{"formula": "CoZnGe", "sg": "P4/nmm", "xc": "r2SCAN", "shear modulus [GPa]": 61, "Young's modulus [GPa]": 158}
{"formula": "rhombohedral V6MoSe14", "sg": "R3", "xc": "r²SCAN+D4", "shear modulus [GPa]": 24, "Young's modulus [GPa]": 61}
{"formula": "TlBa4In3O10", "sg": "Pma2", "xc": "r2SCAN", "shear modulus [GPa]": 41, "Young's modulus [GPa]": 108}
{"formula": "face-centered cubic silver", "xc": "r2SCAN", "shear modulus [GPa]": 29, "Young's modulus [GPa]": 80, "experiment": "shear modulus = 30.3 GPa (293 K, isotropic aggregate), Young's modulus = 78 GPa (approximate)"}
{"formula": "RaB6", "sg": "Pm-3m", "xc": "r²SCAN+rVV10", "shear modulus [GPa]": 143, "Young's modulus [GPa]": 326}
{"formula": "γ-triphosphorus pentanitride", "sg": "Imm2", "xc": "r2SCAN", "shear modulus [GPa]": 129, "Young's modulus [GPa]": 299}
{"formula": "monoclinic CrSe2 (chromium diselenide)", "sg": "C2/m", "xc": "r2SCAN", "shear modulus [GPa]": 13, "Young's modulus [GPa]": 33}
{"formula": "rhombohedral Ba2P", "sg": "R-3m", "xc": "r2SCAN", "shear modulus [GPa]": 6, "Young's modulus [GPa]": 17}
{"formula": "tetragonal YAgSn2", "sg": "P4/mmm", "xc": "r2SCAN", "shear modulus [GPa]": 25, "Young's modulus [GPa]": 68}
{"formula": "monoclinic AgCuSnTe3", "sg": "P2_1/m", "xc": "r²SCAN+rVV10", "shear modulus [GPa]": 12, "Young's modulus [GPa]": 32}
{"formula": "trigonal HfAl4C4", "sg": "P-3m1", "xc": "r2SCAN", "shear modulus [GPa]": 141, "Young's modulus [GPa]": 339}
{"formula": "orthorhombic Al5Mo7N14", "sg": "C222_1", "xc": "r2SCAN", "shear modulus [GPa]": 205, "Young's modulus [GPa]": 497}